- V3Ru5CuGe (space group R-3m): r²SCAN bulk modulus 266 GPa
- monoclinic V2Ti2BeMgO8 (space group P2_1, No. 4): r2SCAN+U bulk modulus 169 GPa
- tetragonal PtPdK2Cs2C4 (space group P4_12_12, No. 92): r²SCAN bulk modulus 37 GPa
- Ta3Sb (space group Pm-3n): r²SCAN bulk modulus 199 GPa
- monoclinic Sc3Se4 (space group C2/m, No. 12): r²SCAN bulk modulus 59 GPa
- Pd3ThSe4 (space group Pm-3n): r²SCAN bulk modulus 97 GPa
- Sc6RhN4 (space group I4/mmm): r²SCAN bulk modulus 169 GPa
- ErScNb2Ru4 (space group P4/mmm): r²SCAN bulk modulus 198 GPa
- orthorhombic TcMoNb2B6 (space group Amm2, No. 38): r²SCAN bulk modulus 307 GPa
- rhombohedral RhNa9Si6O18 (space group R3, No. 146): r2SCAN+rVV10 bulk modulus 91 GPa
- Ni2F5 (space group C2/c): r2SCAN+U bulk modulus 84 GPa
- L12 TiPt3 (space group Pm-3m): r²SCAN bulk modulus 259 GPa